According to PBEsol on HSE06 geometries, In on Hf's site in HfO2 (Pca21) (charge +1, spin 1, about C1 symmetry, nucleus: O with 2 Hf at 2.03 to 2.14 Å, 1 O at 2.34 Å and 1 In at 2.44 Å, 2.97 Å from the atom with the most spin) (remark: a lower, rearranged state exists; the electron may be partly the host's own) has a ¹⁷O isotropic hyperfine coupling constant of -11.1 MHz, an anisotropic part b of the ¹⁷O hyperfine interaction (A∥ = a$_{iso}$ + 2b) of -32.4 MHz, a ¹⁷O NQCC of -7.07 MHz and a site spin magnetisation (Voronoi-cell integration) of 0.432 electrons.